[PBEsol on HSE06 geometries] silicon, B–Mn defect pair (B_Si–Mnᵢ), charge 0, spin 2, about Cs symmetry, nucleus: Mn with 1 B at 2.25 Å and 9 Si at 2.41 to 2.81 Å, part of the defect and with the most spin (remark: transition-metal guests' couplings missed their lab check; the orbital term is left out, and may be large): ⁵⁵Mn isotropic hyperfine coupling constant = -77.9 MHz, ⁵⁵Mn dipolar HFC constant (A∥ − A_iso)/2 = -9.12 MHz